{"compound": "amorphous Al2O3 with 7.2 F atoms/nm²", "system": "N atom (bonded to 2 C and Si, and to Al of the surface) of intact adsorbed SiMe3(NMe2), coverage 0.90 per nm²", "method": "PBEsol ΔSCF on r2SCAN+rVV10 geometries", "remark": "its lab check passed, but had no case like this; one small patch, and a learned potential made the glass; the surface is metastable, as it has a lower form; a bond of the surface opens", "core-level N 1s binding energy (from the vacuum level of the adsorbate-free surface, calibrated to one measured line) [eV]": 406.20}
{"compound": "gaseous (tert-butyl)tris(dimethylamido)tin (Sn(tBu)(NMe2)3)", "system": "N atom (bonded to 2 C and Sn; one of 3 alike), isolated molecule", "method": "RPBE ΔSCF on r2SCAN+rVV10 geometries", "core-level N 1s binding energy (from the vacuum level, calibrated to one measured line) [eV]": 403.13, "core-level N 1s binding-energy shift (relative to N bonded to 3 H in gaseous NH3) [eV]": -2.39}
{"compound": "Ru(0001)-(2×2) with 0.25 ML of O in hcp sites", "system": "N atom (bonded to 2 C and Ti, and to Ru of the surface; one of 2 alike) of intact adsorbed Ti(NMe2)4, coverage 0.99 per nm²", "method": "RPBE ΔSCF on r2SCAN+rVV10 geometries", "remark": "its lab check passed, but had no case like this", "core-level N 1s binding energy (from the Fermi level, calibrated to one measured line) [eV]": 398.07}
{"compound": "β-Si3N4(0001) (6.0 NH2/nm², 6.0 NH/nm²)", "system": "surface N atom (bonded to 2 H and Si, and to Al of the adsorbate; donating an H bond to N; level with the adsorbate-free surface's top heavy atom; one of 2 alike) beside the adsorbed product of the step N-AlMe2* + NH3 → N-AlMe(NH2)* + CH4 (earlier: AlMe3 monomer binds at N-H and loses Me as CH4), coverage 0.67 per nm²", "method": "r2SCAN ΔSCF on r2SCAN+rVV10 geometries", "remark": "its lab check passed, but had no case like this; the product may have lower forms", "core-level N 1s binding energy (from the vacuum level of the adsorbate-free surface, calibrated to one measured line) [eV]": 402.85, "core-level N 1s binding-energy shift (relative to the substrate's own line) [eV]": 2.43, "initial-state part of the N 1s shift (relative to the substrate's own line) [eV]": 1.59, "final-state (screening) part of the N 1s shift (relative to the substrate's own line) [eV]": 0.84}
{"compound": "bare monoclinic-phase ZrO2 (-111) substrate", "system": "N atom (bonded to 2 C and Si, and to Zr of the surface) of intact adsorbed SiMe3(NMe2), coverage 0.75 per nm²", "method": "PBEsol ΔSCF on r2SCAN+rVV10 geometries", "remark": "its lab check passed, but had no case like this", "core-level N 1s binding energy (from the vacuum level of the adsorbate-free surface, calibrated to one measured line) [eV]": 404.34}
{"compound": "clean AlN(10-10)", "system": "surface N atom (bonded to H and 3 Al; level with the adsorbate-free surface's top heavy atom) beside reacted MeOH (split into CH3O (on Al) and H (on N)), coverage 1.08 per nm²", "method": "HSE06 ΔSCF on r2SCAN+rVV10 geometries", "remark": "its lab check passed, but had no case like this; other products may be lower", "core-level N 1s binding energy (from the vacuum level of the adsorbate-free surface, calibrated to one measured line) [eV]": 402.17, "core-level N 1s binding-energy shift (relative to the substrate's own line) [eV]": 1.05}
{"compound": "bare TiSi2 (001) substrate (C54 phase)", "system": "N atom (in H7NSi3; bonded to 3 Si, and to Ti of the surface) of reacted trisilylamine (split into H8NSi3 (on Si and Ti) and H (on Si and Ti)), coverage 0.64 per nm²", "method": "RPBE ΔSCF on r2SCAN+rVV10 geometries", "remark": "its lab check passed, but had no case like this; the thin slab distorts; the surface is metastable, as it has a lower form; other products may be lower", "core-level N 1s binding energy (from the Fermi level, calibrated to one measured line) [eV]": 397.71}
{"compound": "amorphous InGaZnO4 surface with OH at an areal density of 6.9 nm⁻²", "system": "N atom (in H8NSi3; bonded to 3 Si) of reacted trisilylamine (split into H8NSi3 (on O) and H (on Ga)), coverage 0.86 per nm²", "method": "PBEsol ΔSCF on r2SCAN+rVV10 geometries", "remark": "its lab check passed, but had no case like this; one small patch, and a learned potential made the glass; the surface is metastable, as it has a lower form; other products may be lower", "core-level N 1s binding energy (from the vacuum level of the adsorbate-free surface, calibrated to one measured line) [eV]": 402.75}
{"compound": "bare Mo(110)", "system": "N atom (bonded to 2 C and Ta, and to Mo of the surface; one of 3 alike) of intact adsorbed Ta(NMe2)5, coverage 0.89 per nm²", "method": "PBEsol ΔSCF on r2SCAN+rVV10 geometries", "remark": "its lab check passed, but had no case like this; partly dissociated, with a bond stretched by over 18%; at best metastable, as a reacted form is lower", "core-level N 1s binding energy (from the Fermi level, calibrated to one measured line) [eV]": 398.70}
{"compound": "α-cristobalite SiO2(101) with 4.9 single silanols per nm²", "system": "N atom (in C16H36MgN4; bonded to 2 C and Mg; one of 2 alike) of reacted bis(N,N'-diisopropylacetamidinato)magnesium (turned into C16H36MgN4 (with H2 from the slab, on O)), coverage 0.61 per nm²", "method": "r2SCAN ΔSCF on r2SCAN+rVV10 geometries", "remark": "its lab check passed, but had no case like this; other products may be lower", "core-level N 1s binding energy (from the vacuum level of the adsorbate-free surface, calibrated to one measured line) [eV]": 404.11}
{"compound": "amorphous HfO2 surface with OH at an areal density of 6.7 nm⁻²", "system": "N atom (bonded to 2 C and Si) of intact adsorbed SiMe2(NMe2)2, coverage 0.84 per nm²", "method": "HSE06 ΔSCF on r2SCAN+rVV10 geometries", "remark": "its lab check passed, but had no case like this; one small patch, and a learned potential made the glass", "core-level N 1s binding energy (from the vacuum level of the adsorbate-free surface, calibrated to one measured line) [eV]": 403.28}
{"compound": "bare Si(100), with buckled dimers (p(2×2))", "system": "N atom (bonded to H and 2 C) of intact adsorbed pyrrole, coverage 0.85 per nm²", "method": "r2SCAN ΔSCF on r2SCAN+rVV10 geometries", "core-level N 1s binding energy (from the vacuum level of the adsorbate-free surface, calibrated to one measured line) [eV]": 403.62}
{"compound": "clean NiAl(110)", "system": "N atom (bonded to 2 C and Sn) of intact adsorbed Sn(NMe2)4, coverage 1.08 per nm²", "method": "PBEsol ΔSCF on r2SCAN+rVV10 geometries", "remark": "its lab check passed, but had no case like this; partly dissociated, with a bond stretched by over 18%; the hole is probably overscreened in this small cell; a charge-transfer final state, so the main line may lie higher", "core-level N 1s binding energy (from the Fermi level, calibrated to one measured line) [eV]": 398.24}
{"compound": "N-incorporated SiO2 on 4H-SiC(11-20)", "system": "N atom (bonded to 3 Si at 1.73 to 1.89 Å; 1.9 Å from the defect's centre; 0.9 Å into the 4H-SiC from the interface) at a Si dangling bond (backed by two C and one N) (charge -1; 0.4 Å into the 4H-SiC from the interface) in a stack", "method": "PBEsol ΔSCF on HSE06 geometries", "remark": "atoms' shifts narrowly missed their lab check; one small model of the interface", "core-level N 1s binding energy (from the valence band maximum of 4H-SiC, calibrated to one measured line) [eV]": 395.58}
{"compound": "gaseous benzotriazole", "system": "N atom (bonded to 2 N), isolated molecule", "method": "HSE06 ΔSCF on r2SCAN+rVV10 geometries", "core-level N 1s binding energy (from the vacuum level, calibrated to one measured line) [eV]": 406.30, "core-level N 1s binding-energy shift (relative to N bonded to 3 H in gaseous NH3) [eV]": 0.78}
{"compound": "bare Ir(111) surface", "system": "N atom (bonded to 2 H and C, and to Ir of the surface) of intact adsorbed aniline, coverage 0.98 per nm²", "method": "PBEsol ΔSCF on r2SCAN+rVV10 geometries", "remark": "its lab check passed, but had no case like this", "core-level N 1s binding energy (from the Fermi level, calibrated to one measured line) [eV]": 400.35}
{"compound": "gaseous 1,3-diisopropyltriazene (Htriaz)", "system": "N atom (bonded to H, N and C), isolated molecule", "method": "HSE06 ΔSCF on r2SCAN+rVV10 geometries", "core-level N 1s binding energy (from the vacuum level, calibrated to one measured line) [eV]": 405.42, "core-level N 1s binding-energy shift (relative to N bonded to 3 H in gaseous NH3) [eV]": -0.10}
{"compound": "clean TiN(100)", "system": "N atom (bonded to N and O, and to Ti of the surface) of intact adsorbed N2O, coverage 0.86 per nm²", "method": "PBEsol ΔSCF on r2SCAN+rVV10 geometries", "remark": "its lab check passed, but had no case like this; at best metastable, as a reacted form is lower", "core-level N 1s binding energy (from the Fermi level, calibrated to one measured line) [eV]": 401.21, "core-level N 1s binding-energy shift (relative to the substrate's own line) [eV]": 3.78}
{"compound": "bare Rh(111) surface", "system": "N atom (bonded to N and C, and to Rh of the surface) of intact adsorbed benzotriazole, coverage 1.01 per nm²", "method": "r2SCAN ΔSCF on r2SCAN+rVV10 geometries", "remark": "its lab check passed, but had no case like this", "core-level N 1s binding energy (from the Fermi level, calibrated to one measured line) [eV]": 398.55}